At the TM level, In4C3 (R-3m) (+4.5% uniaxial strain along [11-20]) shows a density of states within about 0.2 eV of the Fermi level of 0.053 states/eV per atom.
According to DFT-r2SCAN, Ta2Nb2VN5 (P-6m2) (+1.5% biaxial strain in the (0001) plane) has a strain normal to the (0001) plane of -0.480 %.
At the HSE06+BSE level, BaSiO3 (P212121) (at 1.5 GPa) shows a refractive index at 589 nm with excitons of 1.788. In the lab, BaSiO3 (P212121) at ambient pressure shows a refractive index of 1.67.
According to MS-PBEl, tetragonal NpIr<sub>2</sub>Si<sub>2</sub> (P4/nmm, #129) (remark: not the ground state) has a volume of 16.5 Å³/atom.